First-principles data

K2CdP2O7 in C2/c / SevenNet-l3i5+D3(BJ) (machine-learned potential) / formation energy from the elements -2.20 eV/atom
Rh3In3Ga in R-3m / LDA (remark: doubtful: it includes the strain energy of another functional's geometry) / formation energy from the elements -0.40 eV/atom